Computed values

compound  functional  remark  thermochemical onset at 0 K [eV]
the gas-phase dissociative electron attachment e⁻ + SnH3(tBu) → SnH3⁻ + tBu  r2SCAN-D4//ωB97X-D3(BJ)  not checked against measurements  0.32